Simulation summary

## NbPd (space group Pmma)
DFT-PBEsol results
lowest optical phonon at the zone centre (negative if imaginary): 74.71 cm⁻¹

## Mg2Ag2Sr3P4 (space group P-3m1), -1% isotropic strain within the (10-10) plane
CAM-B3LYP results
theoretical smallest direct gap: 3.867 eV
energy relative to the unstrained cell: 2.136 meV/atom
mean in-plane stress, positive in tension: -1.291 GPa

## Cd3MgS3Se (space group P3m1), -1.2% isotropic strain within the (0001) plane
DFT-PBEsol results
remark: without LO-TO splitting
highest zone-center phonon frequency: 322 cm-1

## HfAg2As2 (space group P-3m1)
PET-OMat-S (machine-learned potential) results
remark: without LO-TO splitting
highest zone-center phonon frequency: 180 cm-1

## SnPt2AlSr (space group I-4m2)
DFT-r2SCAN results
density of states within about 0.2 eV of the Fermi level: 0.443 states/eV per atom
Drude plasma energy (mean over directions): 5.512 eV
Drude plasma energy (in the basal plane): 6.162 eV
Drude plasma energy (along c): 3.901 eV
resistivity times mean free path, ρλ (mean over directions): 12.38 10⁻¹⁶ Ω m²
resistivity times mean free path, ρλ (in the basal plane): 9.857 10⁻¹⁶ Ω m²

## Pt3Cr2 (space group I4/mmm)
DFT-PBEsol results
remark: without LO-TO splitting
highest zone-center phonon frequency: 302 cm-1

## Na3O4F (space group I4/mmm)
DFT-PBEsol results
remark: without LO-TO splitting
highest zone-center phonon frequency: 1189 cm-1

## Al6PdCuSr2 (space group Amm2)
DFT-HSE06 results
formation energy: -0.44 eV/atom